DFT results

DFT (r2SCAN) predicts that Pd-site Zr in hexagonal Pd₂Si (P6̄2m, hexagonal) (lowest-energy inequivalent site) has a q_Bader(Zr) of 1.72 e, a magnetic moment on the Zr atom of 0 μ_B, a relaxation volume of 7.4 Å3, a nearest Zr–Pd separation of 2.80 Å and a nearest Zr–Si separation of 2.82 Å.
r²SCAN-D4//ωB97X-D3(BJ) predicts that the gas-phase dissociative ionization e⁻ + Cr(CO)4(NCMe) → Cr(CO)3(NCMe)⁺ (rearranged) + CO + 2 e⁻ (NCMe: acetonitrile) (remark: not checked against measurements; a ground state's spin is unsure) has an Eth (thermochemical, 0 K) of 8.34 eV.
r²SCAN-D4/SMD//B3LYP-D4 predicts that the aqueous cleavage of the Si-O bond of Si(OH)2-O in the ring Si(OH)2O(SiH2O)3 (a cluster model of SiO2) by two HF (3 further explicit waters, etchant at 1 mol/L, its parts already together, associative path) (remark: this method missed its lab check; the change with temperature is unreliable) has a base-10 logarithm of the per-bond Eyring rate in s⁻¹ at 80 °C and a pre-associated etchant concentration of 1 mol L⁻¹ of 3.7.
r²SCAN-D4/SMD//B3LYP-D4 with no outer waters and a literature proton hydration energy predicts that the dissociation of [Cr(NH₂OH)(H₂O)₅]³⁺ into [Cr(NH₂OH)(OH)(H₂O)₄]²⁺ and H⁺ in water (ligand, in any protonation state: hydroxylamine) (remark: the same calculation in ωB97M-V/SMD missed its lab check; the method's mean absolute error on like measurements is 4.0 log units) has a pK_a at 25 °C of -4.2.